DFT results

GaNaSe2S in Cm, monoclinic
functional: DFT (PBEsol)
remark: doubtful: it relaxed to a cell whose proportions differ from the given one's by over 8%
formation energy from the elements: -0.50 eV atom⁻¹

LiRbGeF6 in P312, trigonal, strained +2.4% in shear between [0001] and [1-100]
functional: DFT (r2SCAN)
calculated direct band gap: 7.332 eV

MgCd3O4 in P-43m, +0.75% uniaxial strain along [110]
functional: DFT (r2SCAN)
volume per atom: 15.1 Å^3/atom

MoAgNi2 in I-4m2, on the lattice of MoRuNi2
functional: DFT (r2SCAN)
net magnetic moment μ: 0.00 Bohr magnetons per atom

GaTaY in P4/nmm, tetragonal
functional: DFT (LDA)
formation energy from the elements: -0.40 eV atom⁻¹

InGeTe2 in R-3m, rhombohedral, ε_biax = -1.5% in the (0001) plane
functional: DFT (r2SCAN)
basal-plane ρλ: 17.51 10⁻¹⁶ Ω m²
out-of-plane (c-axis) ρλ product: 16.68 10⁻¹⁶ Ω m²
average in-plane stress (tensile positive): -1.160 GPa

CsHBrI in Pm, monoclinic
functional: DFT (PBEsol)
remark: without LO-TO splitting
maximum zone-center phonon frequency (no LO-TO splitting): 937 1/cm

Ge6SiC in R3m, rhombohedral, uniaxial [0001] strain of +0.5%
functional: DFT (PBEsol)
volume per atom: 19.7 Å^3/atom